Computed values

| Crystal | Symmetry | Method | Result |
|---|---|---|---|
| ullmannite-type IrSbS | - | HSEsol | calculated E_gap 2.18 eV |
| titanium cobalt phosphide TiCo6P4 | #187 | HISS | density of states within about 0.4 eV of the Fermi energy 0.349 states/eV per atom |